HSE gives the (112̄0) facet of As₂Cu₂Y (P3̄m1, #164) (film thickness 6.0 Å) a workfunction of 4.5 eV.
r²SCAN gives Mg₅Ta₃Zr (Imm2, #44) a bulk modulus of 75 GPa.
PET-OMat-S (machine-learned potential) gives a substitutional Sn impurity at the Nb site (SnNb) in Nb₃S₄ (P6₃/m, #176) (1-in-12 replacement) a substitution energy of 3.5 eV.
optPBE-vdW predicts that S₈Sn₃Ta (C2/m, #12) has a formation energy per atom of -0.7 eV/atom.
HISS predicts that a neutral Zn-on-Al antisite (ZnAl) in Al₃Ge₂Mg₃Zn (P31m, #157) (supercell of 27 atoms) has an electronic density of states near the Fermi level (within about 0.4 eV) of 0.213 states/eV per atom.
v2-sregTM gives the neutral H interstitial (Hᵢ) in CrNb₅ (Cmmm, #65) (supercell of 24 atoms) an electronic density of states near the Fermi level (within about 0.4 eV) of 1.147 states/eV per atom.
BEEF-vdW predicts that the (100) surface of WRu4Al3 (I4/mmm) (10.6 Å film) has an electronic density of states near the Fermi level (within about 0.2 eV) of 0.578 states/eV per atom.
DFT-LDA gives AuFe₂Pt (P4/mmm, #123) (remark: doubtful: it includes the strain energy of another functional's geometry) a formation energy per atom of 0.0 eV/atom.